Calculated properties

| crystal | space group | theory | harmonic mean of the directional hole effective masses [m_e] |
|---|---|---|---|
| Ga<sub>5</sub>P<sub>2</sub>As<sub>3</sub> | Imm2 | WC | 0.146 |